{"formula": "orthorhombic CaCoF₄", "sg": "Cmmm, #65", "xc": "DFT-PBEsol", "remark": "without LO-TO splitting", "ω_max(Γ) [cm-1]": 479}
{"formula": "monoclinic Si₇Ge", "sg": "Cm, #8", "xc": "PET-OMAD-S (machine-learned potential)", "atomic volume [Å³/atom]": 20.3}